Compound; Symmetry; Case; Functional; Remark; Result
Re adatom on a free-standing 1T-TiS2 monolayer containing a single top-layer S vacancy; -; -; rev-vdW-DF2 on r2SCAN+rVV10 geometries; the same calculation in r2SCAN+rVV10 missed its lab check; "binding strength at the deepest site, measured from the isolated atom (positive if bound) 5.82 eV; transition-state energy relative to the isolated atom, for passage through the sheet -4.26 eV; energy at the most stable site relative to an adatom on the pristine sheet -0.54 eV; transition-state energy of through-layer migration, adatom on the pristine layer as reference 1.01 eV"
one Ti atom on free-standing pristine monolayer 1H-WSe2, at 2% biaxial tension; -; -; rev-vdW-DF2 on r2SCAN+rVV10 geometries; "the same calculation in r2SCAN+rVV10 missed its lab check; at its deepest site the atom has taken the place of one W, which it pushed off"; binding strength at the deepest site, measured from the isolated atom (positive if bound) 3.14 eV
Ru; P6_3/mmc; Ti_Ru-O_i pair, 3.13 Å pair in a 96-site cell, 2 host atoms common to both first shells, O–Ru coordination number 4; PBEsol on rescaled r2SCAN geometries; "not checked against measurements; may not be converged with the k-mesh"; pair binding energy (positive when binding is favorable) 0.044 eV
NiAl; Pm-3m; C_Ni–O_Ni defect pair, with both C and O off-center,, CsCl-type structure, 108-site supercell; r2SCAN; "not checked against measurements; the lone C has another site of nearly the same energy; may include binding to the vacancies beside the guests; the two sharing one site, which wasn't tried, may be lower"; E_bind for the most energetically favourable geometry found (positive if bound) 1.370 eV
Mo; Im-3m; W_Mo-N_i pair, 3.55 Å pair in a 108-site cell, 2 host atoms common to both first shells, N–Mo coordination number 6; PBEsol on rescaled r2SCAN geometries; not checked against measurements; pair binding energy (positive when binding is favorable) -0.010 eV
NiSi; Pnma; As–O complex, with As substituting for Si and O sitting off-center in the Ni vacancy,, MnP-type, 96-site supercell, pair separation 4.59 Å, lattice-site separation 3.48 Å, no common host neighbors, O coordinated by 3 Si; RPBE on rescaled r2SCAN geometries; "not checked against measurements; may include binding to the vacancy beside O"; pair binding energy (positive when binding is favorable) -0.026 eV
single In atom on free-standing 1L 1H-MoS2 with one S vacancy in the upper face at ε = +2% (biaxial tension); -; -; RPBE on r2SCAN+rVV10 geometries; the same calculation in r2SCAN+rVV10 missed its lab check; "binding strength at the deepest site, measured from the isolated atom (positive if bound) 1.90 eV; energy at the most stable site relative to an adatom on the pristine sheet -0.92 eV"
one Se atom on free-standing monolayer 1H-MoS2 lacking two S atoms, one from each face and as near each other as possible; -; -; HSE06-D3(BJ) on r2SCAN+rVV10 geometries; barely checked against measurements; "BE at the most stable site (vs. gas-phase atom, positive if bound) 5.70 eV; energy relative to an adatom on the pristine sheet, at its deepest site -4.09 eV"
Cu; Fm-3m; Mn-Cl complex formed by replacing two Cu atoms with one Mn and one Cl, 108-site supercell, pair separation 4.99 Å, ideal site separation 5.05 Å, 1 common host neighbor; RPBE on rescaled r2SCAN geometries; the same calculation in r2SCAN missed its lab check on indium's pairs in Cu and Ag; pair binding energy (positive when binding is favorable) 0.043 eV
single sulfur atom on a suspended single-layer 1H-WSe2 membrane with one selenium atom missing from its upper side; -; -; r2SCAN+rVV10; barely checked against measurements; "BE at the most stable site (vs. gas-phase atom, positive if bound) 6.40 eV; energy relative to an adatom on the pristine sheet, at its deepest site -4.78 eV"
one In atom on free-standing pristine graphene, at 4% biaxial tension; -; -; rev-vdW-DF2 on r2SCAN+rVV10 geometries; the same calculation in r2SCAN+rVV10 missed its lab check; "binding strength at the deepest site, measured from the isolated atom (positive if bound) 1.29 eV; transition-state energy relative to the isolated atom, for passage through the sheet 9.27 eV"
one Zr atom on free-standing single-layer 1H-MoS2 with a lone substitutional Re on one Mo position; -; -; r2SCAN+rVV10; "this method missed its lab check; a lower state that displaces an atom of the sheet isn't counted"; "binding strength at the deepest site, measured from the isolated atom (positive if bound) 3.61 eV; E_f at the lowest-energy site (μ_Zr = bulk Zr) 2.35 eV; energy at the most stable site relative to an adatom on the pristine sheet -0.65 eV"